{"formula": "Sb4SSe2Te3", "sg": "Cm", "xc": "PET-MAD-S 1.6+D3(BJ) (machine-learned potential)", "wavenumber of the lowest-lying optical phonon at the Brillouin zone centre (negative if imaginary) [cm^-1]": 41.93}
{"formula": "CoAg", "sg": "P-6m2", "xc": "DFT (PBE)", "wavenumber of the lowest-lying optical phonon at the Brillouin zone centre (negative if imaginary) [cm^-1]": 88.57}
{"formula": "WGeSi", "sg": "Cmmm", "xc": "MACE-MPA-0 (machine-learned potential)", "wavenumber of the lowest-lying optical phonon at the Brillouin zone centre (negative if imaginary) [cm^-1]": 115.9}
{"formula": "YSc2InN4", "sg": "I-4m2", "xc": "DFT (PBEsol)", "wavenumber of the lowest-lying optical phonon at the Brillouin zone centre (negative if imaginary) [cm^-1]": 140.4}
{"formula": "Ge2CO2", "sg": "I-4m2", "xc": "PBE+D3", "wavenumber of the lowest-lying optical phonon at the Brillouin zone centre (negative if imaginary) [cm^-1]": 169.2}
{"formula": "In2AlAs2Sb", "sg": "P3m1", "xc": "PET-OMAD-S (machine-learned potential)", "wavenumber of the lowest-lying optical phonon at the Brillouin zone centre (negative if imaginary) [cm^-1]": 35.76}
{"formula": "MnCoPd2", "sg": "Pmmm", "xc": "DFT (PBE)", "wavenumber of the lowest-lying optical phonon at the Brillouin zone centre (negative if imaginary) [cm^-1]": 95.45}
{"formula": "AuAg6", "sg": "R-3", "xc": "EAM (force field)", "wavenumber of the lowest-lying optical phonon at the Brillouin zone centre (negative if imaginary) [cm^-1]": 80.80}
{"formula": "TaNbCN", "sg": "P3m1", "xc": "MACE-MPA-0 (machine-learned potential)", "wavenumber of the lowest-lying optical phonon at the Brillouin zone centre (negative if imaginary) [cm^-1]": 130.5}
{"formula": "Ga2Al2N3P", "sg": "P3m1", "xc": "DFT (PBE)", "wavenumber of the lowest-lying optical phonon at the Brillouin zone centre (negative if imaginary) [cm^-1]": 76.78}
{"formula": "SnSi4CGe4", "sg": "Imm2", "xc": "PET-OMAD-S (machine-learned potential)", "wavenumber of the lowest-lying optical phonon at the Brillouin zone centre (negative if imaginary) [cm^-1]": 60.85}
{"formula": "K5AuSb2", "sg": "R-3m", "xc": "PET-OMat-S (machine-learned potential)", "wavenumber of the lowest-lying optical phonon at the Brillouin zone centre (negative if imaginary) [cm^-1]": 36.03}
{"formula": "AlBAsSb", "sg": "R3m", "xc": "DFT (PBE)", "wavenumber of the lowest-lying optical phonon at the Brillouin zone centre (negative if imaginary) [cm^-1]": 63.73}
{"formula": "TiGeCSi", "sg": "P3m1", "xc": "MACE-MPA-0 (machine-learned potential)", "remark": "doubtful: it relaxed to a cell whose proportions differ from the given one's by over 8%", "wavenumber of the lowest-lying optical phonon at the Brillouin zone centre (negative if imaginary) [cm^-1]": 107.3}
{"formula": "Ge3SSeTe", "sg": "P3m1", "xc": "SevenNet-l3i5 (machine-learned potential)", "remark": "doubtful: it relaxed to a cell whose proportions differ from the given one's by over 8%", "wavenumber of the lowest-lying optical phonon at the Brillouin zone centre (negative if imaginary) [cm^-1]": 33.49}
{"formula": "InCu3O2", "sg": "R-3m", "xc": "DFT (PBEsol)", "wavenumber of the lowest-lying optical phonon at the Brillouin zone centre (negative if imaginary) [cm^-1]": 75.15}